Computed values

## Pt$_3$Ta$_2$ in Immm, No. 71
DFT (LDA) results
remark: doubtful: it includes the strain energy of another functional's geometry
formation energy: -0.7 eV/atom

## CoCsS$_2$ in R3m, No. 160
PBEsol+SOC results
remark: doubtful
mean electron effective mass: 0.55 m_e

## Co$_4$As$_4$Te$_3$Se in R3, No. 146
MACE-MPA-0 (machine-learned potential) results
lowest optical phonon at the zone centre (negative if imaginary): 97.37 cm⁻¹

## Ni$_6$Ti$_7$ in R-3m, No. 166, (0001) plane strained biaxially by +1.5%, remaining dimensions unchanged
MEAM (force field) results
energy relative to the unstrained cell: 6.770 meV/atom
mean in-plane stress, positive in tension: 5.077 GPa

## AlGa$_3$PAs$_3$ in P3m1, No. 156
SCAN+rVV10 results
mean electron effective mass: 0.12 m_e

## MgTlSbBr$_6$ in P312, No. 149, at 1 GPa
hybrid DFT (HSE06) results
calculated smallest direct gap: 3.446 eV
hole mass (harmonic mean over directions): 1.509 m_e

## C$_8$H$_{12}$S$_4$ in P-1, No. 2, at 1.5 GPa
r²SCAN+D4 results
hole mass (harmonic mean over directions): 2.021 m_e

## SnAlTi$_4$ in P-6m2, No. 187
vdW-DF3-opt1 results
density of states within about 0.2 eV of the Fermi level: 1.061 states/eV per atom